{"compound": "LiNiGa₂", "space_group": "Fm3̄m, no. 225", "method": "DFT (PBE)", "lowest plasma frequency of any direction [eV]": 6.95, "highest plasma frequency of any direction [eV]": 6.95, "root-mean-square Fermi velocity [10⁵ m/s]": 9.65, "resistivity times mean free path [10⁻¹⁶ Ω m²]": 10.1, "resistivity times mean free path, along the best axis [10⁻¹⁶ Ω m²]": 10.1, "resistivity times mean free path, along the worst axis [10⁻¹⁶ Ω m²]": 10.1}
{"compound": "Ni2Po2Br", "space_group": "R-3m", "method": "r2SCAN meta-GGA", "lowest plasma frequency of any direction [eV]": 1.21, "highest plasma frequency of any direction [eV]": 3.88, "root-mean-square Fermi velocity [10⁵ m/s]": 4.67, "resistivity times mean free path [10⁻¹⁶ Ω m²]": 22.3, "resistivity times mean free path, along the best axis [10⁻¹⁶ Ω m²]": 15.7, "resistivity times mean free path, along the worst axis [10⁻¹⁶ Ω m²]": 143.2}
{"compound": "SrPdTl₂", "space_group": "Cmcm, no. 63", "method": "r2SCAN meta-GGA", "lowest plasma frequency of any direction [eV]": 3.84, "highest plasma frequency of any direction [eV]": 4.82, "root-mean-square Fermi velocity [10⁵ m/s]": 6.03, "resistivity times mean free path [10⁻¹⁶ Ω m²]": 16.7, "resistivity times mean free path, along the best axis [10⁻¹⁶ Ω m²]": 13.6, "resistivity times mean free path, along the worst axis [10⁻¹⁶ Ω m²]": 20.2}
{"compound": "Ca₄Ga₃Si₅", "space_group": "P6̄m2, no. 187", "method": "r2SCAN meta-GGA", "lowest plasma frequency of any direction [eV]": 3.15, "highest plasma frequency of any direction [eV]": 4.15, "root-mean-square Fermi velocity [10⁵ m/s]": 6.11, "resistivity times mean free path [10⁻¹⁶ Ω m²]": 21.9, "resistivity times mean free path, along the best axis [10⁻¹⁶ Ω m²]": 19.3, "resistivity times mean free path, along the worst axis [10⁻¹⁶ Ω m²]": 30.1}
{"compound": "Ti₂Au₂Cd₅", "space_group": "I4/mmm, no. 139", "method": "DFT (PBE)", "lowest plasma frequency of any direction [eV]": 3.28, "highest plasma frequency of any direction [eV]": 5.73, "root-mean-square Fermi velocity [10⁵ m/s]": 7.30, "resistivity times mean free path [10⁻¹⁶ Ω m²]": 15.9, "resistivity times mean free path, along the best axis [10⁻¹⁶ Ω m²]": 13.3, "resistivity times mean free path, along the worst axis [10⁻¹⁶ Ω m²]": 26.4}
{"compound": "Na₂PdH₂", "space_group": "I4/mmm, no. 139", "method": "r2SCAN meta-GGA", "lowest plasma frequency of any direction [eV]": 0.55, "highest plasma frequency of any direction [eV]": 2.03, "root-mean-square Fermi velocity [10⁵ m/s]": 4.68, "resistivity times mean free path [10⁻¹⁶ Ω m²]": 85.5, "resistivity times mean free path, along the best axis [10⁻¹⁶ Ω m²]": 59.7, "resistivity times mean free path, along the worst axis [10⁻¹⁶ Ω m²]": 635.9}
{"compound": "cubic rhenium trioxide", "method": "r2SCAN meta-GGA", "lowest plasma frequency of any direction [eV]": 5.86, "highest plasma frequency of any direction [eV]": 5.86, "root-mean-square Fermi velocity [10⁵ m/s]": 9.06, "resistivity times mean free path [10⁻¹⁶ Ω m²]": 13.0, "resistivity times mean free path, along the best axis [10⁻¹⁶ Ω m²]": 13.0, "resistivity times mean free path, along the worst axis [10⁻¹⁶ Ω m²]": 13.0}
{"compound": "PdTl₂", "space_group": "I4/mcm, no. 140", "method": "r2SCAN meta-GGA", "lowest plasma frequency of any direction [eV]": 4.28, "highest plasma frequency of any direction [eV]": 5.47, "root-mean-square Fermi velocity [10⁵ m/s]": 7.36, "resistivity times mean free path [10⁻¹⁶ Ω m²]": 15.7, "resistivity times mean free path, along the best axis [10⁻¹⁶ Ω m²]": 14.3, "resistivity times mean free path, along the worst axis [10⁻¹⁶ Ω m²]": 19.5}
{"compound": "Ni₂Al₂Ge", "space_group": "P3̄m1, no. 164", "method": "r2SCAN meta-GGA", "lowest plasma frequency of any direction [eV]": 3.51, "highest plasma frequency of any direction [eV]": 6.15, "root-mean-square Fermi velocity [10⁵ m/s]": 7.88, "resistivity times mean free path [10⁻¹⁶ Ω m²]": 13.7, "resistivity times mean free path, along the best axis [10⁻¹⁶ Ω m²]": 10.7, "resistivity times mean free path, along the worst axis [10⁻¹⁶ Ω m²]": 31.1}
{"compound": "Y2RuRhB4", "space_group": "P21/m", "method": "DFT (PBE)", "lowest plasma frequency of any direction [eV]": 1.75, "highest plasma frequency of any direction [eV]": 2.47, "root-mean-square Fermi velocity [10⁵ m/s]": 2.26, "resistivity times mean free path [10⁻¹⁶ Ω m²]": 24.9, "resistivity times mean free path, along the best axis [10⁻¹⁶ Ω m²]": 20.9, "resistivity times mean free path, along the worst axis [10⁻¹⁶ Ω m²]": 39.2}
{"compound": "Li₄ZnAl₃", "space_group": "P4̄m2, no. 115", "method": "r2SCAN meta-GGA", "lowest plasma frequency of any direction [eV]": 5.45, "highest plasma frequency of any direction [eV]": 5.56, "root-mean-square Fermi velocity [10⁵ m/s]": 10.28, "resistivity times mean free path [10⁻¹⁶ Ω m²]": 17.3, "resistivity times mean free path, along the best axis [10⁻¹⁶ Ω m²]": 16.8, "resistivity times mean free path, along the worst axis [10⁻¹⁶ Ω m²]": 18.5}
{"compound": "Y₂AlSi₂", "space_group": "Immm, no. 71", "method": "r2SCAN meta-GGA", "lowest plasma frequency of any direction [eV]": 3.11, "highest plasma frequency of any direction [eV]": 5.10, "root-mean-square Fermi velocity [10⁵ m/s]": 5.20, "resistivity times mean free path [10⁻¹⁶ Ω m²]": 17.7, "resistivity times mean free path, along the best axis [10⁻¹⁶ Ω m²]": 11.8, "resistivity times mean free path, along the worst axis [10⁻¹⁶ Ω m²]": 26.1}
{"compound": "CaMg2Pt2", "space_group": "I4/mmm", "method": "r2SCAN meta-GGA", "lowest plasma frequency of any direction [eV]": 4.43, "highest plasma frequency of any direction [eV]": 7.01, "root-mean-square Fermi velocity [10⁵ m/s]": 8.42, "resistivity times mean free path [10⁻¹⁶ Ω m²]": 14.6, "resistivity times mean free path, along the best axis [10⁻¹⁶ Ω m²]": 9.0, "resistivity times mean free path, along the worst axis [10⁻¹⁶ Ω m²]": 21.1}
{"compound": "Y2SnTe", "space_group": "R-3m", "method": "r2SCAN meta-GGA", "lowest plasma frequency of any direction [eV]": 2.00, "highest plasma frequency of any direction [eV]": 2.19, "root-mean-square Fermi velocity [10⁵ m/s]": 5.97, "resistivity times mean free path [10⁻¹⁶ Ω m²]": 66.5, "resistivity times mean free path, along the best axis [10⁻¹⁶ Ω m²]": 64.0, "resistivity times mean free path, along the worst axis [10⁻¹⁶ Ω m²]": 72.1}
{"compound": "Sc₂HfSe₄", "space_group": "Cmmm, no. 65", "method": "r2SCAN+rVV10", "lowest plasma frequency of any direction [eV]": 3.56, "highest plasma frequency of any direction [eV]": 4.34, "root-mean-square Fermi velocity [10⁵ m/s]": 5.36, "resistivity times mean free path [10⁻¹⁶ Ω m²]": 18.0, "resistivity times mean free path, along the best axis [10⁻¹⁶ Ω m²]": 15.2, "resistivity times mean free path, along the worst axis [10⁻¹⁶ Ω m²]": 21.8}
{"compound": "CaOs₂Si₂", "space_group": "I4/mmm, no. 139", "method": "r2SCAN meta-GGA", "lowest plasma frequency of any direction [eV]": 1.89, "highest plasma frequency of any direction [eV]": 4.08, "root-mean-square Fermi velocity [10⁵ m/s]": 4.33, "resistivity times mean free path [10⁻¹⁶ Ω m²]": 18.1, "resistivity times mean free path, along the best axis [10⁻¹⁶ Ω m²]": 13.5, "resistivity times mean free path, along the worst axis [10⁻¹⁶ Ω m²]": 57.3}
{"compound": "SrPdP", "space_group": "P6̄m2, no. 187", "method": "DFT (PBEsol)", "lowest plasma frequency of any direction [eV]": 0.66, "highest plasma frequency of any direction [eV]": 5.89, "root-mean-square Fermi velocity [10⁵ m/s]": 6.33, "resistivity times mean free path [10⁻¹⁶ Ω m²]": 15.9, "resistivity times mean free path, along the best axis [10⁻¹⁶ Ω m²]": 10.7, "resistivity times mean free path, along the worst axis [10⁻¹⁶ Ω m²]": 639.2}
{"compound": "RhIrAl₂", "space_group": "P4/mmm, no. 123", "method": "r2SCAN meta-GGA", "lowest plasma frequency of any direction [eV]": 4.48, "highest plasma frequency of any direction [eV]": 4.57, "root-mean-square Fermi velocity [10⁵ m/s]": 6.29, "resistivity times mean free path [10⁻¹⁶ Ω m²]": 19.8, "resistivity times mean free path, along the best axis [10⁻¹⁶ Ω m²]": 19.5, "resistivity times mean free path, along the worst axis [10⁻¹⁶ Ω m²]": 20.4}